Computed values

At the r2SCAN meta-GGA level, Ni2PtRh2Fe3 (space group Cm) shows a D_calc of 11.10 g/cc, a mean nearest-neighbour distance of 2.553 Å, a lattice constant a of 17.20 Å, a cell parameter along the b axis of 2.706 Å, a lattice constant c of 4.417 Å and a β (conventional cell) of 93.36 degrees.
According to BEEF-vdW, Ni5PtCo4 (space group C2/m) (remark: doubtful: it includes the strain energy of another functional's geometry) has a formation energy of 0.01 eV/atom.
At the PET-MAD-S 1.6 (machine-learned potential) level, Sn3Ge5Si6 (space group Cm) (remark: without LO-TO splitting) shows a top zone-centre optical mode of 459 cm^-1.
According to r2SCAN meta-GGA, CdIn3Ir4Rh4Al4 (space group P-43m) has a formation energy of -0.60 eV/atom.
At the r2SCAN meta-GGA level, MgPb4S3Se2 (space group I4mm) shows a D_calc of 6.978 g/cc, a mean nearest-neighbour distance of 2.770 Å, a lattice constant a of 4.215 Å, a lattice constant c of 29.66 Å and an average distance from the Mg site to its 6 nearest neighbors of 2.862 Å.
At the r2SCAN meta-GGA level, Al2In2NAs3 (space group Cmmm) shows an optical reflectivity at a wavelength of 589 nm of 38.47 %, an index of refraction n for 589 nm light of 3.370, an index of refraction n for 193 nm light of 1.233 and a k at 193 nm of 2.373.
At the SOGGA level, Cd4SnO5 (space group I4) shows a formation energy of -1.05 eV/atom.
At the r2SCAN meta-GGA level, Al3Cu5Ni4 (space group P3m1) shows a D_calc of 7.592 g/cc, a mean nearest-neighbour distance of 2.453 Å, a lattice constant a of 4.024 Å, a lattice constant c of 9.879 Å and a mean first-shell distance at the Ni site of 2.600 Å.
At the HSE12+SOC level, LiVPtHg (space group F-43m) shows an electron effective mass of 2.54 m_e.
At the r2SCAN meta-GGA level, Sr2CdGeN (space group P21/m) shows a lattice constant a of 7.591 Å, a cell parameter along the b axis of 3.838 Å, a lattice constant c of 9.027 Å, a D_calc of 4.975 g/cc, a mean nearest-neighbour distance of 2.433 Å and a β (conventional cell) of 108.2 degrees.
At the SevenNet-0 (machine-learned potential) level, RuCoCaGe2 (space group F222) (ordered variant in I-4m2) shows an average volume per atom of 17.6 Å³/atom.
At the MACE-MPA-0 (machine-learned potential) level, In2Rh4HfSi (space group P4/mmm) shows a formation energy of -0.62 eV/atom.
At the HSE06 hybrid DFT level, Cu4Ag3Ru (space group P2/m) shows a calculated energy gap of 0.00 eV.
According to MACE-MPA-0 (machine-learned potential), Mn2N (dimanganese nitride) (space group P-31m) (remark: without LO-TO splitting) has a top zone-centre optical mode of 477 cm^-1.
At the DFT (PBEsol) level, Au6Ge5 (space group C2/m) shows an average volume per atom of 19.1 Å³/atom.
At the MACE-MPA-0 (machine-learned potential) level, RuTaHf2 (space group P4/mmm) shows a formation energy of -0.33 eV/atom.
At the HSE06 hybrid DFT level, AgRuF6 (space group R-3) (uniaxially strained by -1.2% along [0001]) shows a maximum local spin moment of 2.269 Bohr magnetons and a tension-positive uniaxial stress of -0.058 GPa.
According to DFT (PBEsol), PbRhZrLi (space group F-43m) (remark: without LO-TO splitting) has a top zone-centre optical mode of 369 cm^-1.
According to DFT (PBEsol), Al2PtCo (space group P1) has a D_calc of 9.687 g/cc, a mean nearest-neighbour distance of 2.437 Å, a lattice constant a of 6.656 Å, a cell parameter along the b axis of 6.667 Å and a lattice constant c of 6.696 Å.
At the HSE06 hybrid DFT level, VYNO (space group P4/mmm) shows an average volume per atom of 12.4 Å³/atom.
At the r2SCAN+D3(BJ)-ATM level, Ti2S3 (space group R-3) (-1.5% uniaxial strain along [11-20]) shows a DOS near EF (about ±0.2 eV) of 0.555 states/eV per atom, an E_strained − E_unstrained of 1.760 meV atom⁻¹ and a tension-positive uniaxial stress of -2.282 GPa.
According to DFT (PBEsol), K3RbCdP2 (space group R3m) has a hole effective mass mh* harmonically averaged over directions of 2.113 m_e.
At the optPBE-vdW level, BiNbSc (space group I4/mmm) shows a calculated energy gap of 0.00 eV.
At the OFR2 level, ZnCo3Mn5Nb3 (space group P3m1) (uniaxially strained by -0.75% along [0001]) shows a DOS near EF (about ±0.4 eV) of 1.072 states/eV per atom, a spin polarisation near the Fermi level of -5.88 % and a maximum local spin moment of 1.363 Bohr magnetons.
According to PBEsol+D3(BJ), BaCuPSe4 (space group I-4) has a formation energy of -0.59 eV/atom.
According to WC, W2LaSiGeC (space group P4mm) has a DOS near EF (about ±0.2 eV) of 0.430 states/eV per atom.
At the DFT (PBEsol) level, Bi2SbS2 (space group C2/m) (using the Bi2AsS2 cell parameters) shows an optical reflectivity at a wavelength of 589 nm of 55.76 %, an index of refraction n for 589 nm light of 5.245, a k at 589 nm of 2.902, an index of refraction n for 193 nm light of 0.856 and a k at 193 nm of 2.050.
According to v2-sregTM, Al2Cu2Co (space group I4/mmm) has a DOS near EF (about ±0.2 eV) of 0.545 states/eV per atom, a spin polarisation near the Fermi level of -32.73 % and a maximum local spin moment of 1.670 Bohr magnetons.
At the SevenNet-0 (machine-learned potential) level, AuRbC2 (space group P42/mmc) shows a c11 of 165.9 GPa, a c12 of 2.76 GPa, a c13 of 5.41 GPa, a c33 of 13.46 GPa and a c44 of 0.23 GPa.
At the optPBE-vdW level, Pd2Mn (space group C2/m) shows an average volume per atom of 15.1 Å³/atom.
According to HSE06+D3, In2Al2STe3 (space group P3m1) (+2% biaxial strain in the (0001) plane) has a lattice constant a of 4.167 Å, a lattice constant c of 17.27 Å, a D_calc of 4.466 g/cc, a mean nearest-neighbour distance of 2.661 Å, a shortest S nearest-neighbour distance of 2.596 Å and a d_max from S to its first coordination shell of 2.596 Å.
At the r2SCAN meta-GGA level, MgZn2Au8 (space group C2/m) shows an incompressibility of 130 GPa.